According to r²SCAN, double perovskite Ca$_{2}$AlTaO$_{6}$ has a density of 5.77 g/cc, an energy relative to the most stable decomposition products of -31 meV/atom and a crystal binding energy relative to isolated atoms of 6.64 eV per atom.
At the r²SCAN level, AgCuB2Se4 (I-4) shows a density of 5.85 g/cc.